the yttrium niobium oxide Y₅Nb₂O₁₂ [C2/m] was studied in PBEsol+DMFT, where its highest long-lived on-site d-electron moment in the paramagnetic (PM) phase equals 0.095 Bohr magnetons, its highest instantaneous on-site magnetic moment of the d electrons equals 1.413 Bohr magnetons and its mass enhancement m*/m equals 1.178.
Within r²SCAN0, C6H6Br2N2O [P-1] is found to have a calculated bandgap of 4.3 eV.